Computed values

Calculations on Si on Hf's site next to interstitial H in monoclinic HfO2 (P21/c) (charge -1, atom: O with 3 Hf at 2.06 to 2.11 Å, 2.0 Å from the defect) with r²SCAN ΔSCF (remark: such values missed their lab check) yield a ΔE_B(O 1s) relative to the same site in the perfect lattice of -0.97 eV, an O 1s core-level shift with respect to the site-averaged pristine bulk value of -0.73 eV, an initial-state O 1s binding-energy shift with respect to the corresponding site in the pristine crystal of -0.93 eV and a final-state term of the O 1s CLS (referenced to the equivalent site in the defect-free bulk) of -0.04 eV.

With r²SCAN ΔSCF, we obtain for an O atom (neighbours Ga at 1.82 Å (which has 4 O), Zn at 2.04 Å (5 O), In at 2.20 Å (5 O), Zn at 2.23 Å (3 O); 2.74 Å from the defect) at interstitial H (charge -1; as H on metal; nearest metals Zn at 1.6 Å, Zn at 2.0 Å, Zn at 2.6 Å, Ga at 3.1 Å and Ga at 3.2 Å) in amorphous InGaZnO4 of low density (5.53 g/cm³) (remark: not checked against measurements; a learned potential made the glass; usually not the lowest form at this charge; without the cell's charged background, about 0.2 eV higher per unit of positive charge) a ΔE_B(O 1s) with respect to the pristine-film O average of -0.52 eV.

With HSE06 ΔSCF on r²SCAN+rVV10 geometries, we obtain for an O atom (in C2H8AlHfO3; bonded to Al and Hf; accepting an H bond from O) of the adsorbed product of the step Hf-O-H* + AlMe3 → Hf-O-AlMe2* + CH4 (earlier: HfCl4 binds at O-H and loses Cl as HCl, then H2O replaces the grafted group's Cl with OH, releasing HCl (three times)) on α-cristobalite SiO2(101) with 4.9 single silanols per nm² (coverage 0.61 per nm²) (remark: not checked against measurements; the product may have lower forms) a XPS chemical shift of O 1s vs. O bonded to 2 H in H2O(g) of -3.91 eV.

With r²SCAN ΔSCF, we obtain for an O atom (neighbours Ga at 1.82 Å (which has 4 O), In at 2.10 Å (6 O), In at 2.21 Å (6 O); 2.4 Å from the defect) at interstitial H (charge -1; as H on metal; nearest metals In at 1.8 Å, In at 2.0 Å, Ga at 2.4 Å, In at 2.9 Å and In at 3.5 Å) in amorphous ternary oxide containing indium and gallium in a mole ratio of 3 to 1 (remark: not checked against measurements; a learned potential made the glass; usually not the lowest form at this charge; includes a lasting rearrangement of the glass; without the cell's charged background, about 0.2 eV higher per unit of positive charge) a ΔE_B(O 1s) with respect to the pristine-film O average of -0.02 eV.

Calculations on an O atom (neighbours Ga at 1.79 Å (which has 4 O), In at 2.09 Å (5 O), In at 2.13 Å (5 O); 2.31 Å from the defect) at an O vacancy holding one H (charge +1; as H on metal; the missing O was bonded to 2 In, 1 Ga and 1 Zn; nearest metals Zn at 1.9 Å, In at 2.2 Å, Ga at 2.4 Å, In at 2.6 Å and Zn at 3.1 Å) in amorphous oxide with a metal composition of In:Ga:Zn = 2:1:2 with LAK ΔSCF on r²SCAN geometries (remark: not checked against measurements; a learned potential made the glass; without the cell's charged background, about 0.2 eV higher per unit of positive charge) yield a ΔE_B(O 1s) with respect to the pristine-film O average of 0.36 eV.

With HSE06 ΔSCF, we obtain for an O atom (bonded to 2 Si at 1.60 Å with an angle of 139°; 4.9 Å into the amorphous SiO2 from the interface) in a stack of SiO2/4H-SiC(11-20) interface (remark: atoms' shifts narrowly missed their lab check; one small model of the interface) an O 1s binding energy shift relative to the average inside the amorphous SiO2 of 0.18 eV.

Calculations on an O atom (bonded to 1 Si at 1.53 Å; 0.0 Å from the defect's centre; 5.5 Å into the amorphous SiO2 from the interface) at an O dangling bond (backed by one Si) (charge -1; 5.5 Å into the amorphous SiO2 from the interface) in a stack of SiO2 on Si(001) under 1.5% biaxial tension with HSE06 ΔSCF (remark: atoms' shifts narrowly missed their lab check; one small model of the interface) yield a change in the same atom's O 1s binding energy on introducing the defect of -5.15 eV.

Calculations on an O atom (neighbours Ga at 1.88 Å (which has 5 O), Zn at 1.95 Å (5 O), In at 2.06 Å (5 O)) in amorphous In-Ga-Zn oxide (In:Ga:Zn = 2:1:1) (defect-free, quenched sample 2) with HSE06 ΔSCF on r²SCAN geometries (remark: not checked against measurements; a learned potential made the glass) yield a ΔE_B(O 1s) with respect to the pristine-film O average of -0.60 eV.

Calculations on In_Sn–Sb_Sn in rutile stannic oxide (charge 0, atom: O with 1 Sb at 1.96 Å, 1 Sn at 2.06 Å and 1 In at 2.19 Å, 2.0 Å from the defect) with PBEsol ΔSCF on r²SCAN geometries (remark: such values missed their lab check) yield an O 1s core-level shift relative to the perfect crystal of 0.05 eV.

Calculations on an O atom (in a molecule with no bond to the surface; bonded to C; accepting 2 H bonds from O) of intact adsorbed acetylacetone (enol) on hydroxyl-terminated α-Al2O3(0001) at a bridging OH coverage of 15.3 nm⁻² (coverage = 0.73/nm2) with r²SCAN ΔSCF on r²SCAN+rVV10 geometries (remark: not checked against measurements; less sure, as electrons probably drifted into a level that the hole pulls down) yield a ΔE_B(O 1s) vs. C-bound O in Hacac(g) of -0.78 eV and a final-state (screening) part of the O 1s shift (relative to O bonded to C in gaseous Hacac) of -0.93 eV.

With HSE06 ΔSCF on r²SCAN geometries, we obtain for an O atom (neighbours Ga at 1.82 Å (which has 4 O), Ga at 1.86 Å (4 O), Ga at 2.26 Å (6 O); 3.68 Å from the defect) at an O vacancy holding one H (charge +1; as H on metal; the missing O was bonded to 1 In and 2 Zn; nearest metals Zn at 1.8 Å, In at 2.0 Å, Zn at 2.8 Å, Zn at 2.9 Å and Zn at 3.0 Å) in amorphous oxide with a metal composition of In:Ga:Zn = 1:1:2 (remark: not checked against measurements; a learned potential made the glass; without the cell's charged background, about 0.2 eV higher per unit of positive charge) a ΔE_B(O 1s) with respect to the pristine-film O average of 0.26 eV.

Calculations on an O atom (bonded to C; 5.3 Å above the adsorbate-free surface's top heavy atom) of intact adsorbed Mo(CO)6 on bare TiN (100) substrate (coverage = 0.86/nm2) with r²SCAN ΔSCF on r²SCAN+rVV10 geometries (remark: not checked against measurements; a charge-transfer final state, so the main line may lie higher) yield a chemical shift ΔE_b of the O 1s photoelectron line against C-bonded O in Mo hexacarbonyl vapour, on adding the substrate's work function before adsorption of -3.40 eV and a final-state (screening) part of the O 1s shift (relative to O bonded to C in gaseous hexacarbonylmolybdenum, after adding the adsorbate-free surface's work function) of -2.36 eV.

Calculations on an O atom (neighbours Ga at 1.79 Å (which has 4 O), Zn at 1.94 Å (4 O), Zn at 2.05 Å (4 O)) in amorphous oxide with a metal composition of In:Ga:Zn = 3:1:2 (defect-free quenched configuration #4) with HSE06 ΔSCF on r²SCAN geometries (remark: not checked against measurements; a learned potential made the glass) yield a ΔE_B(O 1s) with respect to the pristine-film O average of 0.10 eV.

Calculations on an O atom (in CO; bonded to C; one of 2 alike) of the adsorbed product of the step Co(C5H5)(CO)* → Co(C5H5)* + CO* (earlier: CoCp(CO)2 dissociates at its bond to CO) on adsorbate-free Ru (0001) facet (coverage = 0.99/nm2) with r²SCAN ΔSCF on r²SCAN+rVV10 geometries (remark: not checked against measurements; not fully relaxed in its magnetic state; may be in another magnetic state; the product may have lower forms) yield a core-level O 1s binding-energy shift (relative to O bonded to C in gaseous CoCp(CO)2, after adding the adsorbate-free surface's work function) of -2.22 eV, an initial-state part of the O 1s shift (relative to O bonded to C in gaseous CoCp(CO)2, after adding the adsorbate-free surface's work function) of 0.37 eV and a final-state (screening) part of the O 1s shift (relative to O bonded to C in gaseous CoCp(CO)2, after adding the adsorbate-free surface's work function) of -2.59 eV.

With PBEsol ΔSCF on r²SCAN geometries, we obtain for F_O–O_N in sinoite (disilicon dinitride oxide) (charge -2, atom: O with 2 Si at 1.60 to 1.76 Å, 2.4 Å from the defect) (remark: such values missed their lab check) an O 1s core-level shift relative to the perfect crystal of -2.52 eV.

Calculations on an O atom (bonded to 1 Si at 1.57 Å and 1 Zr at 2.01 Å with an angle of 125°; 0.2 Å into the amorphous ZrO2 from the SiO2/ZrO2 interface nearest the channel's upper face) in a stack of ZrO2/SiO2 on Si(001) with r²SCAN ΔSCF on HSE06 geometries (remark: atoms' shifts narrowly missed their lab check; one small model of the interface; includes this model's interface dipole) yield an O 1s XPS chemical shift referenced to the mean line in the interior of the amorphous SiO2 above the channel of -1.69 eV.